[DFT-HSE06] NaLi2AuO2 in Pnnm: theoretical energy band gap = 3.6 eV
[DFT-r2SCAN] LaIr4In in F-43m: theoretical energy band gap = 0.0 eV
[DFT-r2SCAN] La4Sr3O9 in R3, rhombohedral: theoretical energy band gap = 3.5 eV
[GW (G0W0 from r²SCAN)] MgO in Fm-3m: theoretical energy band gap = 8.1 eV; vs experiment: band gap = 7.77 eV (rocksalt, 300 K)
[DFT-HSE06] Al2Ag2GeS6 in C2/m, monoclinic: theoretical energy band gap = 2.1 eV
[DFT-HSE06] C16H13N3S2 in P21: theoretical energy band gap = 4.0 eV
[DFT-HSE06] LiH3F4 in R-3c: theoretical energy band gap = 10.3 eV
[GW (G0W0 from HSE06)] vanadium(IV) oxide(M1) in P2_1/c, monoclinic: theoretical energy band gap = 1.7 eV; vs experiment: band gap = 0.7 eV (monoclinic M1, approximate, insulating phase below 68 C)